Calculated properties

Calculations on a (100) film of MnPd2Ga (about 8 Å thick ({110} on the underlying tetragonal axes), with Al for the outermost Ga) with DFT (PBEsol) yield a maximum atom-resolved spin moment of 4.211 μB.